Computed values

| Formula | Symmetry | Theory | Absorption of a small sphere in water (400 to 700 nm) [μm²/μm³] | Absorption of a small sphere in water (700 to 1350 nm) [μm²/μm³] |
|---|---|---|---|---|
| Zr₈CN₂ | C2/m, No. 12 | r²SCAN | 16 | 5.9 |